Computed values

Mg3CdTe4 in P-43m, Sr on Cd's site, an ordered alloy
functional: DD-RSH-CAM
remark: this charge state isn't settled
r_min(Sr–Te), charge state q = +1: 3.13 Å
off-center displacement of Sr (charge state +1): 0.43 Å
r_min(Sr–Te), charge state q = 0: 3.11 Å
off-center displacement of Sr (charge state 0): 0.01 Å

alpha-GeTe in R3m, Sr on Ge's site
functional: r2SCAN+rVV10
r_min(Sr–Te), charge state q = 0: 3.15 Å
off-center displacement of Sr (charge state 0): 0.30 Å